First-principles data

1. SiC (P63mc), interstitial Li at the C core of the basal 90° Shockley partial, 4H polytype, Burgers vector 1/3⟨1-100⟩, line along ⟨11-20⟩, glide plane (0001), core structure: glide set, with the double-period reconstruction, one defect per 12.3 Å of line: r2SCAN meta-GGA distance from Li to its nearest atom (at the core, charge +1) 1.90 Å, Löwdin charge of Li (at the core, charge +1) 0.78 e, distance of its best site from the core's centre (charge +1) 2.4 Å, excess Voronoi volume of its best site in the clean core (charge +1) 4.3 %